{"compound": "amorphous Ga2O3", "system": "Ga atom (bonded to 5 O; 2.39 Å from the defect) at an O vacancy holding two H (charge 0; as two H on metals; the missing O was bonded to 3 Ga; nearest metals Ga at 1.8 Å, Ga at 1.9 Å, Ga at 2.0 Å, Ga at 2.8 Å and Ga at 3.2 Å)", "method": "r2SCAN", "remark": "not checked against measurements; a learned potential made the glass; with the core hole its sign may differ", "initial-state Ga 1s core-level shift (CLS) from the mean Ga binding energy in the defect-free film [eV]": -0.15, "Ga 1s binding energy shift in the initial-state approximation, relative to the same atom without the defect [eV]": -0.02}
{"compound": "Ga-Zn-O in the amorphous phase (Ga:Zn at. ratio 1:1)", "system": "Ga atom (bonded to 4 O; 3.54 Å from the defect) at an O vacancy (charge 0; the missing O was bonded to 2 Ga and 1 Zn; nearest metals Ga at 1.4 Å, Zn at 1.9 Å, Ga at 2.0 Å, Ga at 3.3 Å and Ga at 3.4 Å)", "method": "r2SCAN", "remark": "not checked against measurements; a learned potential made the glass; with the core hole its sign may differ", "initial-state Ga 1s core-level shift (CLS) from the mean Ga binding energy in the defect-free film [eV]": -0.11, "Ga 1s binding energy shift in the initial-state approximation, relative to the same atom without the defect [eV]": 0.11}
{"compound": "amorphous Ga-Zn oxide (Ga:Zn = 5:1)", "system": "Ga atom (bonded to 4 O; to 5 O without the defect; 2.42 Å from the defect) at an O vacancy (charge +2; the missing O was bonded to 3 Ga; nearest metals Ga at 1.8 Å, Ga at 2.4 Å, Ga at 2.6 Å, Ga at 2.9 Å and Ga at 3.3 Å)", "method": "r2SCAN", "remark": "not checked against measurements; a learned potential made the glass; includes a lasting rearrangement of the glass; without the cell's charged background, about 0.2 eV higher per unit of positive charge; with the core hole its sign may differ", "initial-state Ga 1s core-level shift (CLS) from the mean Ga binding energy in the defect-free film [eV]": 0.30, "Ga 1s binding energy shift in the initial-state approximation, relative to the same atom without the defect [eV]": 0.06}
{"compound": "non-crystalline In–Ga–Zn oxide with [In]:[Ga]:[Zn] = 2:3:1", "system": "Ga atom (neighbours O at 1.81, 1.86, 1.86 and 1.90 Å; nearest metal Ga at 2.94 Å), quenched structure 8, no defects", "method": "r2SCAN", "remark": "not checked against measurements; a learned potential made the glass", "initial-state Ga 1s core-level shift (CLS) from the mean Ga binding energy in the defect-free film [eV]": 0.31}
{"compound": "In-Ga-O in the amorphous phase (In:Ga at. ratio 1:2)", "system": "Ga atom (bonded to 5 O; 3.67 Å from the defect) at an O vacancy holding one H (charge -1; as H on metal; the missing O was bonded to 1 In and 2 Ga; nearest metals Ga at 1.7 Å, Ga at 1.9 Å, In at 2.2 Å, In at 3.2 Å and Ga at 3.5 Å)", "method": "r2SCAN", "remark": "not checked against measurements; a learned potential made the glass; the structure isn't a minimum in HSE06; metals trap two of the electrons, and in HSE06 such forms are almost never as stable as charge +1; without the cell's charged background, about 0.2 eV higher per unit of positive charge; with the core hole its sign may differ", "initial-state Ga 1s core-level shift (CLS) from the mean Ga binding energy in the defect-free film [eV]": -0.49, "Ga 1s binding energy shift in the initial-state approximation, relative to the same atom without the defect [eV]": -0.09}
{"compound": "Ga-Zn-O in the amorphous phase (Ga:Zn at. ratio 2:1)", "system": "Ga atom (bonded to 4 O and 1 H; to 4 O without the defect; 2.10 Å from the defect) at an O vacancy with one H 2.0 Å away (charge -1; as H on metal; the missing O was bonded to 2 Ga and 2 Zn; the metals nearest to the vacant site are Ga at 1.5 Å, Zn at 1.6 Å, Ga at 2.0 Å, Zn at 2.7 Å and Zn at 2.8 Å)", "method": "r2SCAN", "remark": "not checked against measurements; a learned potential made the glass; metals trap two of the electrons; without the cell's charged background, about 0.2 eV higher per unit of positive charge; with the core hole its sign may differ", "initial-state Ga 1s core-level shift (CLS) from the mean Ga binding energy in the defect-free film [eV]": -0.41, "Ga 1s binding energy shift in the initial-state approximation, relative to the same atom without the defect [eV]": -0.03}
{"compound": "non-crystalline In–Ga–Zn oxide with [In]:[Ga]:[Zn] = 1:4:1", "system": "Ga atom (with a share of the trapped electrons; neighbours O at 1.85, 1.89 and 1.91 Å; nearest metal Ga at 2.60 Å; 1.71 Å from the defect) at an O vacancy (charge 0; the missing O was bonded to 3 Ga; nearest metals Ga at 1.4 Å, Ga at 1.7 Å, Ga at 2.4 Å, Ga at 3.5 Å and In at 3.6 Å)", "method": "r2SCAN", "remark": "not checked against measurements; a learned potential made the glass; with the core hole its sign may differ", "initial-state Ga 1s core-level shift (CLS) from the mean Ga binding energy in the defect-free film [eV]": -0.04, "Ga 1s binding energy shift in the initial-state approximation, relative to the same atom without the defect [eV]": -0.04}